HSE06 run on ZnPb₃STeSe₂ in Amm2, No. 38 finished: avg. NN distance (Se) = 2.570 Å
r2SCAN+D3(BJ) run on ordered InGaTe₂.₅Se₀.₅ in Cm, No. 8 finished: avg. NN distance (Se) = 2.519 Å, avg. NN distance (Te) = 2.621 Å
HSE06+D3 run on ordered ZnPSe₂.₅S₀.₅ in P1, No. 1 finished: avg. NN distance (Se) = 2.183 Å
r²SCAN run on TaNaCs₂Te₂Se₂ in C2, No. 5 finished: avg. NN distance (Se) = 2.390 Å, avg. NN distance (Te) = 2.641 Å
PBEsol run on Ba₂SeS₂ in C2/m, No. 12 finished: avg. NN distance (Se) = 2.568 Å, avg. NN distance (S) = 2.568 Å
r²SCAN run on Ga₂La₂O₂Se₃S in Pmc2₁, No. 26 finished: avg. NN distance (Se) = 2.353 Å
r2SCAN+D3(BJ) run on Al2Se2S in Cm finished: avg. NN distance (Se) = 2.412 Å, avg. NN distance (S) = 2.251 Å
r2SCAN+D3(BJ) run on ZrSe2Cl2 in C2/m finished: avg. NN distance (Se) = 2.325 Å
r²SCAN run on ordered LaAlSe₁.₅S₀.₅ in Pm, No. 6 finished: avg. NN distance (Se) = 2.539 Å, avg. NN distance (S) = 2.625 Å
PBEsol run on ordered YCuSnSe₂.₅S₀.₅ in P1, No. 1 finished: avg. NN distance (Se) = 2.442 Å
r²SCAN run on Bi₂AsSe₂ in C2/m, No. 12 finished: avg. NN distance (Se) = 2.714 Å
r²SCAN run on ordered MgSe₀.₅S₁.₅ in Pm, No. 6 finished: avg. NN distance (Se) = 2.224 Å, avg. NN distance (S) = 2.143 Å
r²SCAN run on Hg₂SiSe₂S₂ in P1, No. 1 finished: avg. NN distance (Se) = 2.298 Å
r2SCAN+D3(BJ) run on ordered SiSbTe₀.₅Se₂.₅ in P1, No. 1 finished: avg. NN distance (Se) = 2.288 Å
PBEsol run on AlAg₂BTe₂Se₂ in C2, No. 5 finished: avg. NN distance (Se) = 2.074 Å, avg. NN distance (Te) = 2.272 Å